We ran r2SCAN on Mg2PmZn4 (I4/mmm) and found that its ρ_calc is 5.80 g/cc, its energy relative to the most stable decomposition products is 39 meV atom⁻¹ and its DOS at the Fermi level is 0.35 per eV per atom.
When Cr2Cu3Ir3 (P-6m2) is calculated with a learned potential, which relaxed it where DFT didn't, the V (MLIP-relaxed) is 12.77 Å^3/atom, the ML-potential formation energy at its own relaxed geometry is -0.086 eV per atom and the energy relative to competing phases after MLIP-only relaxation is 59 meV atom⁻¹.
We ran r2SCAN+U on Li4Cr3F12 (C2) and found that its ΔHf is -3.06 eV per atom.
When Lu3SeSF5 (R3m) is calculated with G₀W₀@r2SCAN (with r2SCAN's spin-orbit coupling added), the computed minimum direct band gap (G0W0+SOC) is 4.80 eV and the computed minimum direct gap minus fundamental gap from G0W0 with spin-orbit coupling is 1.03 eV.
When NaCaCrF6 (P6322) is calculated with PBEsol, the ΔHf is -3.10 eV per atom.
When Fe3Mn6O16Si3 (C2) is calculated with r2SCAN, the ΔHf is -2.16 eV per atom.
We ran r2SCAN on CuS2Sc (R3m) and found that its net spin moment is 0.00 μB per atom.
When Ca5P4Sr (P2/m) is calculated with LAK, the ρ_calc is 2.45 g/cc and the energy relative to the most stable decomposition products is 15 meV atom⁻¹.
We ran PBE on BO3Rb3 (R-3c) and found that its ρ_calc is 2.96 g/cc, its energy relative to the most stable decomposition products is 35 meV atom⁻¹ and its cohesive energy per atom is 4.37 eV per atom.
We ran r2SCAN on NaNiS2 (R3m) and found that its V/N is 16.9 Å^3/atom.
When La3Sb2Te4 (Pmmn) is calculated with r2SCAN, the ΔHf is -1.54 eV per atom.
When Pb2PdBr6 (P21/c) is calculated with r2SCAN+rVV10, the net spin moment is 0.00 μB per atom.
We ran r2SCAN+U on CrMnO3 (P-1) and found that its net spin moment is 0.00 μB per atom.
We ran PBE+U on Cl3LiV (P6322) and found that its largest site-resolved magnetic moment is 2.45 Bohr magnetons, its net magnetization is 0.00 T and its E(lowest non-FM order) − E(FM) is -105 meV per magnetic atom.
We ran r2SCAN on double perovskite CuO6Sr2Te and found that its ρ_calc is 6.12 g/cc, its energy relative to the most stable decomposition products is -3 meV atom⁻¹ and its cohesive energy per atom is 4.71 eV per atom.
When CsNaCu6S4 (Cmcm) is calculated with r2SCAN, the ρ_calc is 5.11 g/cc and the cohesive energy per atom is 3.62 eV per atom.
We ran r2SCAN on Mg2Mn3O8Re (C2/m) and found that its V/N is 11.2 Å^3/atom.
When FeO (Cccm) is calculated with a test of r2SCAN+U's magnetic order (no splitting calculated), the average altermagnetic spin splitting (HSE06) is 0.000 eV.
When CoCr5S8 (P2/m) is calculated with r2SCAN, the net spin moment is 0.00 μB per atom.
When FePTa (Pnma) (double counting: fixed, kelvin: 600) is calculated with PBEsol+DMFT at 600 K with a fixed double counting, the proportion of states on the magnetic ions at the poorer edge of the DMFT band gap, defined as 0 if the gap is absent or set by a broad band is 0.0 %.
When Lu3Zn2P3S2 (R-3m) is calculated with r2SCAN+rVV10, the bulk modulus B is 88 GPa.
When dolomite-type B2BaO6Ti is calculated with PBE, the computed minimum direct band gap is 2.56 eV.
When PPt2 (I4/mmm) is calculated with PBE, the ρ_calc is 14.51 g/cc, the energy relative to the most stable decomposition products is 171 meV atom⁻¹, the cohesive energy per atom is 5.12 eV per atom and the DOS at the Fermi level is 0.36 per eV per atom.
We ran r2SCAN on Ba2CeMoO6 (Fm-3m) and found that its computed bandgap energy is 0.00 eV.
When GaLi4MnSb3 (Pmmn) is calculated with r2SCAN+rVV10, the ρ_calc is 4.33 g/cc and the cohesive energy per atom is 2.88 eV per atom.
We ran PBE on CdNa2O2 (Pbcn) and found that its ρ_calc is 4.13 g/cc, its energy relative to the most stable decomposition products is -6 meV atom⁻¹ and its cohesive energy per atom is 3.01 eV per atom.
When Ba2CrO6Os (Fm-3m) is calculated with PBE, the ΔHf is -2.07 eV per atom.
We ran r2SCAN on YCo13 (Fm-3c) and found that its ρ_calc is 8.26 g/cc, its energy relative to the most stable decomposition products is 18 meV atom⁻¹, its cohesive energy per atom is 4.71 eV per atom and its DOS at the Fermi level is 0.81 per eV per atom.
When MnNb2O8Th (C2) is calculated with r2SCAN+U, the ΔHf is -3.17 eV per atom.
When As2Cl12Mg3 (P3) is calculated with r2SCAN+rVV10, the ρ_calc is 2.41 g/cc, the energy relative to the most stable decomposition products is 21 meV atom⁻¹ and the cohesive energy per atom is 3.19 eV per atom.
We ran r2SCAN on As2BaFeMn (I-4m2) and found that its V/N is 22.4 Å^3/atom.
When O4SrW (Cmcm) is calculated with PBE, the ρ_calc is 5.33 g/cc, the energy relative to the most stable decomposition products is 46 meV atom⁻¹ and the cohesive energy per atom is 6.39 eV per atom. Experiment gives O4SrW (scheelite, I41/a) a density of 6.354 g/cm³.